Simulation summary

We ran r²SCAN on X2-Sc₂SiO₅ in C2/c and found that its computed band gap E_g is 5.1 eV. We ran r²SCAN on hexagonal KLu₃F₁₀ in P6₃mc and found that its computed band gap E_g is 7.4 eV.